Calculated properties

compound	symmetry	method	remark	result	expt.
Cr₃CaO₄	Pm3̄n, cubic	r2SCAN meta-GGA	-	maximum on-site magnetic moment 2.73 μB; magnetization 0.00 T; energy change from FM to the most stable non-FM ordering -313.7 meV per magnetic atom	-
L12 Pt₃Y	Pm3̄m, cubic	DFT (PBE)	-	bulk modulus B 170 GPa	-
EuB₂O₃F₂	P2₁, monoclinic	r2SCAN+U, with Eu²⁺ and U = 5 eV	-	bottom of the unoccupied 4f states (r2SCAN+U) 13.6 eV; highest filled 4f level in r2SCAN+U 2.8 eV	-
Sm₂SrBaSe₄S	Cmc2₁, orthorhombic	DFT (PBE)	4f levels left out	calculated bandgap 1.4 eV	-
NbTl₂OF₅	I4mm, tetragonal	HSE06 with spin-orbit coupling	-	calculated bandgap 4.8 eV	-
ordered Hf₂Ta₀.₅Nb₁.₅O₉	P1, triclinic	r2SCAN+rVV10	-	volume per atom 10 A^3/atom	-
Pd₂MgKH₆	Fm3̄m, cubic	r2SCAN meta-GGA	-	calculated bandgap 0.0 eV	-
Ba2LaNbO6	C2/m	r2SCAN meta-GGA	-	modulus of rigidity (G) 44 GPa; Young's modulus E 119 GPa	-
tavorite LiVPO₄F	-	r2SCAN meta-GGA	-	volume per atom 11 A^3/atom	-
NaVF3	Pnma	r2SCAN+U	-	total magnetic moment per atom 0.0 μB/atom	-
Pt₂NiCo₄Fe	P4/mmm, tetragonal	r2SCAN meta-GGA	-	total magnetic moment per atom 1.6 μB/atom	-
TiS	P6̄m2, hexagonal	r2SCAN meta-GGA	-	bulk modulus B 149 GPa	-
Ba3RhO5	Immm	r2SCAN meta-GGA	-	volumetric mass density 6.62 g cm⁻³; energy above the lowest-energy combination of other phases 16 meV atom⁻¹; crystal binding energy relative to isolated atoms 5.14 eV/atom; electronic density of states at the Fermi level N(EF) 0.24 per eV per atom	-
AgTe₃	Im3̄m, cubic	r2SCAN meta-GGA	-	volumetric mass density 7.13 g cm⁻³; energy above the lowest-energy combination of other phases 27 meV atom⁻¹; crystal binding energy relative to isolated atoms 2.43 eV/atom; electronic density of states at the Fermi level N(EF) 0.64 per eV per atom	-
Cr3F8	Cmmm	r2SCAN+U	-	maximum on-site magnetic moment 2.96 μB; magnetization 0.00 T; energy change from FM to the most stable non-FM ordering -36 meV per magnetic atom	-
MgCl₂O₈	P1̄, triclinic	r2SCAN+rVV10	-	volumetric mass density 2.73 g cm⁻³; energy above the lowest-energy combination of other phases 79 meV atom⁻¹; crystal binding energy relative to isolated atoms 3.05 eV/atom	MgCl2O8 (P21/c): density 2.6 g/cm³ (anhydrous)